| crystal | symmetry | case | theory | remark | result |
|---|---|---|---|---|---|
| ZnRu2Y3 | No. 123 | (110)-oriented surface, t_film = 9.6 Å | HISS | doubtful | density of states within about 0.2 eV of the Fermi level 0.598 states/eV per atom |
| Sc2ZrNiAu2Al3 | - | (010) film, about 12 Å thick ({10-10} on the underlying hexagonal axes), with Hg for the outermost Au | HSE12s | - | density of states within about 0.2 eV of the Fermi level 0.441 states/eV per atom |
| AuCu3-type YTl3 | Pm-3m | - | sX-LDA | - | density of states within about 0.2 eV of the Fermi level 0.419 states/eV per atom; mean Fermi velocity 7.815 10⁵ m/s |
| Ti3Ir2CuGaAl2 | Amm2 | - | LDA | - | density of states within about 0.2 eV of the Fermi level 0.462 states/eV per atom |
| FeRu2Nb | No. 123 | (110)-oriented surface, t_film = 6.6 Å | LDA | - | density of states within about 0.2 eV of the Fermi level 1.130 states/eV per atom; spin polarisation near the Fermi level -7.69 %; largest spin moment on one atom 2.727 μB |
| Ge3Si6C | R3m | (11-20) surface, 5.6 Å film | GGA-PBEsol | doubtful: the cells may differ in a second way, such as a distortion that only some of them made, so their differences needn't come from the stated change | density of states within about 0.2 eV of the Fermi level 0.289 states/eV per atom |
| Sc6FeZn5 | Immm | (001) surface, 6.9 Å film | HSE | - | density of states within about 0.2 eV of the Fermi level 0.545 states/eV per atom |
| Al2Ni3PdHf2 | No. 156 | (11-20)-oriented surface, t_film = 10.2 Å | HSE | - | density of states within about 0.2 eV of the Fermi level 0.453 states/eV per atom |
| InAuLa | - | (001) slab, film thickness ~12 Å, plane indexed on the ordered lattice | r²SCAN | - | density of states within about 0.2 eV of the Fermi level 0.654 states/eV per atom |
| CuSr2Ba | No. 166 | (11-20)-oriented surface, t_film = 10.9 Å | LDA | - | density of states within about 0.2 eV of the Fermi level 1.264 states/eV per atom |
| AuPd2Y2 | No. 127 | (100)-oriented surface, t_film = 11.1 Å | LDA | doubtful | density of states within about 0.2 eV of the Fermi level 0.605 states/eV per atom |
| Ni5Al | - | (010) film, about 11 Å thick ({110} on the underlying cubic axes), with Pt for the outermost Ni | HSE | - | density of states within about 0.2 eV of the Fermi level 0.254 states/eV per atom; spin polarisation near the Fermi level 10.13 %; largest spin moment on one atom 1.042 μB |